First-principles data

HfMoV2O8 (C222, no. 21), periodic 1/1 multilayer
functional: r2SCAN meta-GGA
magnetic moment: 0.33 μ_B/atom

FeNiB2 (Amm2, no. 38)
functional: SCAN
magnetic moment: 0.33 μ_B/atom

ZrTiCl2F2 (P-3m1, no. 164), periodic 2/2 multilayer
functional: DFT (PBE)
remark: doubtful
magnetic moment: 0.27 μ_B/atom

CoCu (P4/mmm), 1 + 1 superlattice
functional: DFT (PBE)
magnetic moment: 0.86 μ_B/atom